Computed values

Compound, Space group, Theory, Remark, Potential of zero charge in RPBE [V], Double layer's capacitance in RPBE [μF/cm²]
KNi20N4, "P4/mmm, No. 123", RPBE, on (001), -1.94, 8.9
tetrapalladium sulfide, "I4/mmm, No. 139", RPBE, on (211), 0.06, 14.3